First-principles data

When the surface step RhH* + H* → Rh* + H2* on the Rh(111) surface is calculated with rev-vdW-DF2 (remark: this method missed its lab check), the transition-state energy relative to the separately adsorbed reactants is 0.67 eV.

We ran optB88-vdW//rev-vdW-DF2 on the elementary step HCOOH* + Cl* → HCOO* + HCl* on Mo(110) (remark: the same calculation in rev-vdW-DF2 missed its lab check) and found that its transition-state energy relative to the separately adsorbed reactants is 1.41 eV.

When the reaction Al(CH3)3Cl* + RuCl(CO)3* → Ru(CH3)Cl(CO)3* + Al(CH3)2Cl* on Ru(0001) is calculated with rev-vdW-DF2 (remark: this method missed its lab check; a bond is so stretched that an adsorbate may be little more than its pieces; close to its periodic image, so may depend on the cell's size; the barrier may be far too high, as the path may not begin at the reactant's lowest pose; the path may not begin at the reactant's pose; only an estimate, as no saddle converged), the transition-state energy relative to the separately adsorbed reactants is 2.45 eV.

When the elementary step CH3CH2C(O)CHCCC* + O* → CH3CHC(O)CHCCC* + OH* on Ir(211) is calculated with RPBE//rev-vdW-DF2, the transition-state energy relative to the separately adsorbed reactants is 1.90 eV.

When the reaction TiNI3* + H* → TiNI2* + HI* on N/Ti-terminated TiN(100) is calculated with optB88-vdW//rev-vdW-DF2 (remark: the same calculation in rev-vdW-DF2 missed its lab check), the transition-state energy relative to the separately adsorbed reactants is 1.53 eV.

We ran r2SCAN+rVV10//rev-vdW-DF2 on HI* + O* → OH* + I* on an Si-terminated CoSi2(111) slab (remark: the same calculation in rev-vdW-DF2 missed its lab check) and found that its transition-state energy relative to the separately adsorbed reactants is 0.03 eV.

When the reaction H2O* + I* → HI* + OH* on Si-terminated tetragonal WSi2(112) is calculated with optB88-vdW//rev-vdW-DF2 (remark: the same calculation in rev-vdW-DF2 missed its lab check; a lower minimum lies just before the saddle; the top lies below the separated reactants or products), the transition-state energy relative to the separately adsorbed reactants is 0.27 eV.

We ran rev-vdW-DF2 on H2O(ad) + O(ad) → 2 OH(ad) on TaSi2(10-12) (Si termination) (remark: this method missed its lab check; the surface itself rearranges) and found that its transition-state energy relative to the separately adsorbed reactants is 0.13 eV.